First-principles data

- GaRuBa₂O₆ in Fm3̄m: MACE-MPA-0 (machine-learned potential) (remark: not the ground state) E_f -2.1 eV per atom
- HfTeHI in Cm: r2SCAN+D3(BJ) average volume per atom 23 Å³/atom
- InCaGeH in P3m1: SevenNet-l3i5 (machine-learned potential) (remark: doubtful: it relaxed to a cell whose proportions differ from the given one's by over 8%) lowest zone-center optical phonon frequency (negative if imaginary) 98.08 1/cm
- IrCsSe₂ in P6₃/mmc: optB88-vdW E_f -0.6 eV per atom
- ZnBeSe₂ in Pmc2₁: PET-OMAD-S+D3(BJ) (machine-learned potential) E_f -0.7 eV per atom
- AlBPSb in P3m1, +2% biaxial strain in the (0001) plane: PBEsol+SOC calculated band gap 0.6 eV
- copper aluminum ditelluride (CuAlTe₂) in I4̄2d, -1.5% biaxial strain in the (100) plane: HSE06 c-axis length 11.83 angstrom, ρ 5.262 g/cm³, average nearest-neighbor distance 2.600 angstrom, minimum first-shell distance around Te 2.593 angstrom, distance from tellurium to the furthest atom in its first coordination sphere 2.623 angstrom, out-of-plane strain normal to (100) 1.632 % [measured: unstrained CuAlTe2 (chalcopyrite, I-42d): a = 5.96, c = 11.77 Å (298 K), density = 5.5 g/cm³]
- Ag₃Pt in C2/m: N12 average volume per atom 16 Å³/atom